Simulation summary

CoPtGeSi (#99) by PBEsol => lattice constant a 3.284 Å, lattice constant c 4.977 Å, density 10.97 g/cm³, mean distance to the nearest neighbour 2.365 Å, mean distance from Co to its 6 nearest neighbours 2.453 Å
Cs₂Mg₂Br₃I₃ (#187) by PBEsol => bulk modulus 13 GPa